r2SCAN predicts that Ba1 F12 Fr2 Zn3 [R-3m] has a magnetic moment at the Zn site of 0.22 μ_B.

r2SCAN+rVV10 gives Cl6 Cs1 K1 Nb1 [P-31c] a magnetic moment at the Nb site of 0.64 μ_B.

r2SCAN predicts that K3ZnF6 [P21/c] has a magnetic moment at the Zn site of 0.30 μ_B.

r2SCAN gives Ge1 Ni3 Rh4 [I4/mmm] a magnetic moment at the Rh site of 0.69 μ_B and a magnetic moment at the Ge site of -0.04 μ_B.

r2SCAN predicts that Cd1 Na2 S4 U1 [P2/m] has a magnetic moment at the U site of 1.92 μ_B.

r2SCAN+rVV10 predicts that Ba1 Br6 Pa1 [C2/m] has a magnetic moment at the Pa site of 0.96 μ_B.

r2SCAN+rVV10 gives RbAm2Cl8 [C2/m] a magnetic moment at the Am site of 5.58 μ_B.

r2SCAN predicts that Co2Pd [Fd-3m] has a magnetic moment at the Co site of 2.09 μ_B and a magnetic moment at the Pd site of 0.26 μ_B.

r2SCAN+rVV10 gives Na1 P2 S6 Yb1 [P-1] a magnetic moment at the Yb site of 0.22 μ_B.

r2SCAN gives Co2 Fe1 [I4/mmm] a magnetic moment at the Fe site of 2.99 μ_B and a magnetic moment at the Co site of 1.97 μ_B.

r2SCAN+U+rVV10 gives VI2Br [C2/m] a magnetic moment at the V site of 1.95 μ_B, a magnetic moment at the I site of -0.07 μ_B and a magnetic moment at the Br site of -0.03 μ_B.

r2SCAN gives Ba2La3Cu2CmO10 [Amm2] a Cm magnetic moment of 6.33 μ_B.

r2SCAN+U+rVV10 predicts that Ag6 Br12 Mn1 [R-3] has a magnetic moment at the Ag site of -0.05 μ_B and a magnetic moment at the Mn site of 4.39 μ_B.

r2SCAN gives Au2 Ca1 Eu1 Ge2 [Imm2] a magnetic moment at the Eu site of 6.82 μ_B.

r2SCAN gives Ba5 Ga4 Mg4 [I4/m] a magnetic moment at the Ga site of 0.10 μ_B.

r2SCAN+U predicts that Co1 K2 O10 Si4 [P-1] has a magnetic moment at the Co site of 2.56 μ_B.

r2SCAN+U predicts that Mn1 O6 Pd1 Y2 [P21/c] has a magnetic moment at the Mn site of 2.91 μ_B and a magnetic moment at the Pd site of 1.09 μ_B.

r2SCAN predicts that Ba1 Eu1 O6 Zr2 [P4/mmm] has a magnetic moment at the Eu site of 6.87 μ_B.

r2SCAN predicts that Fe14 Ir1 Ru1 [Cmmm] has a magnetic moment at the Ru site of 0.79 μ_B and a magnetic moment at the Ir site of 0.64 μ_B.

r2SCAN predicts that Cs2CuF4 [Cmce] has a magnetic moment at the Cu site of 0.75 μ_B.

r2SCAN predicts that Co3 Mn4 [R-3] has a magnetic moment at the Co site of 1.38 μ_B.

r2SCAN predicts that Au1 Ba1 Ge1 [P63/mmc] has a magnetic moment at the Ge site of 0.04 μ_B.

r2SCAN+rVV10 gives Na2NbBr6 [R-3] a magnetic moment at the Nb site of 0.70 μ_B.

r2SCAN gives TiFe2Ir [P4/mmm] a magnetic moment at the Ti site of -0.57 μ_B, a magnetic moment at the Fe site of 2.78 μ_B and a magnetic moment at the Ir site of 0.30 μ_B.

r2SCAN+U predicts that Br8 Ce1 Na1 Sn2 [P2/m] has a magnetic moment at the Ce site of 1.01 μ_B.

r2SCAN gives Cr1 Pt2 Ta1 [P4/mmm] a magnetic moment at the Ta site of -0.40 μ_B, a magnetic moment at the Cr site of 2.65 μ_B and a magnetic moment at the Pt site of 0.06 μ_B.

r2SCAN+rVV10 gives Ac2 Pa1 Rb2 S6 [C2/m] a magnetic moment at the Pa site of 0.91 μ_B.

r2SCAN+U gives CuNi2GeO6 [R3] a magnetic moment at the Cu site of -0.94 μ_B.

r2SCAN+rVV10 predicts that NaScPuBr6 [P-31c] has a magnetic moment at the Sc site of 0.25 μ_B and a magnetic moment at the Pu site of 5.29 μ_B.

r2SCAN predicts that Ni2AuZn [P4/mmm] has a magnetic moment at the Ni site of 0.41 μ_B and a magnetic moment at the Au site of 0.03 μ_B.

r2SCAN+U gives Ge2 O7 Sr1 V1 [C2] a magnetic moment at the V site of 0.81 μ_B.

r2SCAN gives TlPu2S6 [Immm] a magnetic moment at the Pu site of 4.43 μ_B.